Computed values

CdTe (space group F-43m), fully relaxed (111)[-1-12] shear deformation by r²SCAN (remark: past the first instability in r2SCAN) → minimum Cd–Te distance at maximum stress among atoms that are neighbors in the unstrained crystal 2.79 Å, maximum Cd–Te bond length at peak stress (bonds as defined in the unstrained crystal) 3.08 Å